Simulation summary

Q: What does DD-RSH-CAM give for nitrogen replacing oxygen (NO) in Y3Al5O12 garnet?
A: The N–Al nearest-neighbour bond length for charge 0 is 1.85 Å, the off-centre displacement of the N atom at charge 0 is 0.09 Å, the N–Al nearest-neighbour bond length for charge -1 is 1.79 Å and the off-centre displacement of the N atom at charge -1 is 0.07 Å.

Task: estimate the transition-state theory on rev-vdW-DF2//r2SCAN+rVV10 result for the reaction Hf(NMe2)4 → Hf(NMe2)3* + NMe2* (Hf(NMe2)4 = tetrakis(dimethylamido)hafnium) at a full inhibitor layer of aniline (bound by aniline → C6H6N* + H*; 4.5 per nm²), less one molecule per cell, on clean C54-TiSi2(001) (1.57 nm² supercell, gas pressure 10 Pa) (remark: not checked against measurements; other bonds change too; the product can fall back, so it assumes a further step that takes 1 s; the slab has a lower form; with estimated vibrations).
Answer: common logarithm of the net per-site reaction rate in s⁻¹ at 150 °C, competition from other reactions ignored -21.7, common logarithm of the net per-site reaction rate in s⁻¹ at 250 °C, competition from other reactions ignored -21.2 and common logarithm of the net per-site reaction rate in s⁻¹ at 350 °C, competition from other reactions ignored -20.8

Task: estimate the RPBE//rev-vdW-DF2 result for CHCHCHCHCH* → CHCHCHCHC* + H* on W(110) (remark: not checked against measurements).
Answer: ΔE of reaction with adsorbates at infinite separation -0.68 eV

Q: What does LAK on r2SCAN geometries give for a Ga atom (bonded to 4 O; 3.11 Å from the defect) at an O vacancy (charge +2; the missing O was bonded to 4 Zn; nearest metals Zn at 1.9 Å, Zn at 2.4 Å, Zn at 2.7 Å, Zn at 2.8 Å and Ga at 3.1 Å) in non-crystalline Ga-Zn oxide of metal composition Ga:Zn = 1:5 (remark: such values missed their lab check; a learned potential made the glass; includes a lasting rearrangement of the glass)?
A: The C_Q(⁷¹Ga) is -17.3 MHz.

Q: What does B2GP-PLYP-D3(BJ)//ωB97X-D3(BJ) give for gaseous SiCpH2 (name: (cyclopentadienyl)dihydridosilicon) (remark: not checked against measurements)?
A: The ionization energy without geometry relaxation is 7.48 eV, the adiabatic ionization potential is 6.06 eV, the E(neutral) − E(anion) with both at the neutral equilibrium geometry is 0.83 eV, the AEA with rearrangement upon electron attachment is 1.53 eV and the anion VDE (rearranged anion structure) is 2.25 eV.

Task: estimate the HSE06 ΔSCF on r2SCAN+rVV10 geometries result for a C atom (in C7H5CoO2; bonded to O and Co, and to Si of the surface) of reacted CoCp(CO)2 (inserted into a surface Si-Si bond) on F-terminated Si(100)-(2×1) (one F per dimer atom) (adsorbed at a surface density of 0.85 × 10¹⁴ per cm²) (remark: its lab check passed, but had no case like this; other products may be lower).
Answer: binding energy E_b of the carbon 1s level with respect to the vacuum level of the surface without adsorbates (calibrated to one measured line) 290.78 eV

Task: estimate the harmonic transition-state theory on r2SCAN+rVV10//rev-vdW-DF2 result for CF3* → CF2* + F* on Mo(110) (remark: the same calculation in rev-vdW-DF2 missed its lab check on barriers; further bonds break past the saddle).
Answer: log10 k_fwd (s⁻¹) at 200 °C 11.9, log10 k_fwd (s⁻¹) at 300 °C 12.1, log10 k_fwd (s⁻¹) at 400 °C 12.3 and log10 of the site-normalized backward rate constant in s⁻¹ at unit coverages, 300 °C 1.5

Q: What does RPBE give for V on Al's site in CuAl2 (I4/mcm) (remark: not checked against measurements; it's magnetic in only some functionals)?
A: The ΔE_f relative to the most stable V site (Cu-rich limit set by E_f = 0 for a native defect) is 0.00 eV, the ΔE_f relative to the most stable V site (Al-rich limit set by E_f = 0 for a native defect) is 0.24 eV and the formation energy relative to the most stable V site, at the midpoint of the chemical potential range is 0.00 eV.

Task: estimate the DD-PBE0 result for the nitrogen-on-oxygen substitutional defect in amorphous indium-gallium-zinc oxide (In:Ga:Zn molar ratio of 2:3:1) (on O site, pre-defect bond distances to Ga/In/In = 1.83/2.01/2.33 Å) (remark: a learned potential made the glass; not checked against measurements, and a related check on crystals missed; a single hole may be bound too weakly; one site in one model).
Answer: effective two-electron correlation energy (U_eff) 0.37 eV

Task: estimate the optB88-vdW//rev-vdW-DF2 result for Ru(C2H5)Cl3* dissociation into RuCl3* and C2H5* on Ru(0001) (remark: this method puts whole depositions too far uphill).
Answer: ΔE of reaction with adsorbates at infinite separation 0.29 eV

Q: What does HSE06 + Boltzmann transport with a constant relaxation time give for Ti2InC MAX phase (crystal structure from r2SCAN) (remark: the same calculation in r2SCAN missed its lab check on Hall coefficients for a constant mean free path; the mean Hall coefficient's sign depends on the scattering that is assumed; so anisotropic that a polycrystal's value can lie far from the mean)?
A: The ordinary R_H at 295 K (H ∥ a, low-field limit, negative if electron-like) is -7.57 ×10⁻¹⁰ m³/C, the 295 K low-field ordinary Hall coefficient (B along c, electrons negative, holes positive) is 1.35 ×10⁻¹⁰ m³/C and the orientation-averaged normal Hall coefficient at 295 K (low field, negative for n-type conduction) is -4.59 ×10⁻¹⁰ m³/C.

Q: What does rev-vdW-DF2 give for the reaction Al(CH2CHCH2)(N(CH3)2)* → Al(N(CH3)2)* + CH2CHCH2* on Al/Rh-terminated RhAl(110) (remark: this method missed its lab check)?
A: The transition-state energy relative to the adsorbed reactant is 0.67 eV.

Task: estimate the r2SCAN on HSE06 geometries result for the nitrogen interstitial (N(i)) in baddeleyite (ZrO2) (charge 0, spin 1/2, about C1 symmetry, nucleus: Zr with 7 O at 2.08 to 2.32 Å and 1 N at 2.22 Å, 2.22 Å from the atom with the most spin) (remark: this charge is never the stable one; the isotropic part lacks core polarization; in a test radical the isotropic part was over 25% off the all-electron value).
Answer: b(⁹¹Zr) (axial hf coupling, A∥ = a + 2b) -0.17 MHz

Q: What does scalar-relativistic Hartree-Fock give for a pair of neutral Nb and Pd atoms in vacuum (lowest potential curve found, separated-atom asymptote set to zero) (remark: not checked against measurements)?
A: The E_int at R = 2.2 Å is 0.619 eV.

Q: What does PBE0-D3(BJ) give for the gas-phase reaction SeH(tBu) → SeH + tBu?
A: The BDE_298 is 239.6 kJ/mol and the ΔS_rxn at 298 K and 1 bar is 168 J/(mol K).

Q: What does r2SCAN+rVV10 give for single Ga atom on freestanding 1H-MoSe2 monolayer with one Se vacancy in the top Se layer (adatom binding site reached from the lower side)?
A: The net Bader charge of Ga is 0.59 e, the local magnetic moment on the Ga atom from Hirshfeld partitioning is 0.00 μ_B, the total spin magnetic moment is 1 μ_B and the shortest Ga-Se distance is 2.71 Å.

Task: estimate the ωB97M-V//ωB97X-D3(BJ) result for gaseous InF2Br (name: bromodifluoroindium).
Answer: Br 4p contribution to the orbital from which the electron is removed in vertical ionisation 95 % and root-mean-square radius of the orbital emptied on vertical ionisation 1.4 Å

Q: What does DFT-r2SCAN give for an O atom (bonded to 1 In, 1 Ga and 1 Zn; to 2 In, 1 Ga and 1 Zn without the defect; 3.49 Å from the defect) at interstitial H (charge +1; as a hydroxyl; nearest metals Zn at 2.3 Å, Zn at 2.3 Å, In at 2.6 Å, Ga at 2.8 Å and In at 3.0 Å) in amorphous In-Ga-Zn oxide (In:Ga:Zn = 2:1:1) (remark: not checked against measurements; a learned potential made the glass; without the cell's charged background, about 0.2 eV higher per unit of positive charge; with the core hole its sign may differ)?
A: The initial-state contribution to the O 1s binding energy shift from the average over O atoms in the defect-free film is 0.73 eV and the initial-state chemical shift of the O 1s XPS binding energy from the same atom's defect-free value is 0.18 eV.

Task: estimate the DFT-r2SCAN result for the Σ5 (210)[001] symmetric tilt grain boundary in bcc Fe (remark: r2SCAN probably overstates its magnetism).
Answer: nearest-neighbor Fe-Fe distance 2.37 Å

Task: estimate the HSE06 on r2SCAN+rVV10 geometries result for layered hexagonal (held flat) AlN with Zn on 4.17% of the cation sites and V on 2.08% of the cation sites (stress-free, one quasi-random Al45Zn2VN48 cell) (remark: not checked against measurements).
Answer: valence-band-edge shift from the wurtzite phase, referenced to the anions 0.84 eV and lowest unoccupied level relative to that of the wurtzite phase, aligned at the anions -0.15 eV

Q: What does B2GP-PLYP-D3(BJ)//ωB97X-D3(BJ) give for the gas-phase dissociative electron attachment e⁻ + MoCp(OH) → MoCp + OH⁻ (remark: not checked against measurements)?
A: The thermodynamic threshold energy at 0 K is 3.78 eV.

Q: What does r2SCAN+rVV10 give for wurtzite Al0.75Sc0.25N with oxygen substituted on 6.25% of anion sites and a compensating cation-vacancy concentration of 2.08% of cation sites ((0001) film, in-plane biaxial strain -2%, a single quasi-random Al35Sc12N45O3 configuration) (remark: this method missed its lab check)?
A: The square of the thickness-mode electromechanical coupling factor k_t is 7.9 %.

Task: estimate the rev-vdW-DF2 result for Cu in place of one Si atom 0.4 Å below the Si-terminated NbSi2(10-12) surface (remark: this method missed its lab check on pure metals).
Answer: formation energy of substitutional Cu on the Si site (referenced to the elemental solids) 1.30 eV and impurity segregation energy, E(this site) − E(same site type 4.1 Å deep) -0.19 eV

Q: What does DD-r2SCAN give for tungsten replacing hafnium (WHf) in HfZrO4 (hafnium zirconium oxide) (Pc) (alloy with ordered site occupancies, energetically preferred defect structure taken separately for each charge) (remark: not checked against measurements)?
A: The algebraically smallest eigenvalue of P_ij, the elastic dipole tensor, in the +2 charge state with E_F at the valence-band edge (positive if the crystal expands) is -11.4 eV, the intermediate principal value of the elastic dipole tensor (positive = expansive) for charge state +2, Fermi level at the VBM is -8.0 eV and the largest eigenvalue of the defect force-dipole tensor at charge +2, with the Fermi level at the valence band edge (positive when the defect expands the lattice) is 0.0 eV.

Task: estimate the r2SCAN+rVV10 result for single Li atom on freestanding 1H-WS2 monolayer with one S vacancy in the top S layer (saddle-point geometry for through-sheet diffusion) (remark: the path crosses beside the opening).
Answer: atom height above the monolayer mid-plane -0.12 Å, net Bader charge of Li 0.79 e, local magnetic moment on the Li atom from Hirshfeld partitioning 0.03 μ_B, total spin magnetic moment 1 μ_B, shortest Li-W distance 2.17 Å and shortest Li-S distance 2.28 Å

Task: estimate the HSE06 (relaxed in HSE06) result for V_O in low-density a-InGaZnO4 (5.24 g/cm³) (N = 168 atoms, sample 6, E_F − E_CBM = 0, with respect to ½O2) (remark: a learned potential made the glass; not checked against measurements; corrected for the glass's own relaxation).
Answer: min. E_f over sites (charge state +2) 2.80 eV

Task: estimate the transition-state theory on PBE0-D3(BJ) result for the gas-phase reaction TaCl4(NHEt) → TaCl4(NH2) + C2H4 (remark: not checked against measurements).
Answer: log10 of the high-pressure-limit rate constant in s⁻¹ at 200 °C -17.2, log10 of the high-pressure-limit rate constant in s⁻¹ at 300 °C -11.7 and log10 of the high-pressure-limit rate constant in s⁻¹ at 400 °C -7.8

Task: estimate the ωB97M-V//PBE0-D3(BJ) result for the gas-phase reaction [BCl2(NEt2)]2 → 2 BCl2(NEt2) (remark: not checked against measurements).
Answer: ΔH_diss(298 K) 46.2 kJ/mol, reaction Gibbs free energy at 298 K and 1 bar -29 kJ/mol, reaction Gibbs free energy at 500 K and 1 bar -77 kJ/mol and reaction Gibbs free energy at 700 K and 1 bar -122 kJ/mol

Q: What does ωB97X-D3(BJ) give for the gas-phase silylation CrO2Cl2 + SiH4 → CrO2(SiH3)Cl + HCl?
A: The internuclear separation of the reacting Cr–Cl bond in the first reactant is 2.11 Å, the Mayer bond index for the Cr-Cl bond that reacts in the first reactant is 1.05, the Cr Hirshfeld charge (first reactant) is 0.70 e, the r(H-Si) for the reacting bond of reactant 2 is 1.48 Å and the Mayer bond order of the reacting H-Si bond in the second reactant is 0.96.

Task: estimate the r2SCAN on r2SCAN+rVV10 geometries result for a surface Ru atom (bonded to 6 Al and 4 Ru, and to 2 Cl of the adsorbate; 0.2 Å above the adsorbate-free surface's top heavy atom) beside reacted MoCl5 (split into Cl4Mo (on Al and Ru) and Cl (on Al and Ru)) on bare RuAl(110) (coverage 1.00 per nm²) (remark: other products may be lower).
Answer: Bader effective charge of ruthenium in the ground state -1.17 e and Bader charge of Ru with the core hole (hole charge included) -1.08 e

Task: estimate the DFT-PBEsol result for complex of one Rh atom on an Si site and one Si vacancy in RhSi (rhodium silicide) (P213) (remark: not checked against measurements).
Answer: pair binding energy for Si vacancy and Rh on Si's site (positive means attraction) 0.21 eV

Task: estimate the PBEsol (partly with r2SCAN force constants) + T-matrix and Boltzmann transport result for ruthenium replacing boron (RuB) in zinc-blende BP (F-43m) (charge state +1, free-carrier scattering neglected, defect concentration 1 × 10²⁰ cm⁻³, T = 300 K, RTA) (remark: the same calculation in r2SCAN missed its lab check on dopants that give free carriers; from a small supercell, whose images affect the defect strongly).
Answer: ν at 50% cumulative κ_L 5.6 THz and phonon MFP at 50% thermal conductivity accumulation 110 nm